First-principles data

compound & system & method & remark & energy change from the stoichiometric interface (relative to O2 and N2 at 0 K, uncorrected) [eV per O replaced] \\
\hline
a shorted capacitor of polar (Pca21) Hf0.5Zr0.5O2 (001) between Ti-ended TiN(111) electrodes & 8 cation planes thick, ordered alloy, rock-salt TiN strained to fit the film, abrupt single-domain model, polarization counted from cubic fluorite, with 1/2 O removed and 1/2 N added for each outermost cation at its top interface, polarized away from the top interface & r²SCAN+rVV10 & not checked against measurements; the film became distorted at an interface; the reference film became distorted at an interface; includes any change in the interface's reconstruction & 1.99 \\
short-circuited Ir/o-Hf$_{0.5}$Zr$_{0.5}$O$_{2}$/Ir heterostructure (polar Pca2_1 phase, all layers (111)-oriented) & 6 cation planes thick, ordered alloy, fcc Ir strained to fit the film, abrupt single-domain model, polarization counted from cubic fluorite, with 1/2 O removed and 1/2 N added for each outermost cation at its top interface, polarized away from the top interface & PBEsol on r²SCAN+rVV10 geometries & not checked against measurements; includes any change in the interface's reconstruction & 2.38 \\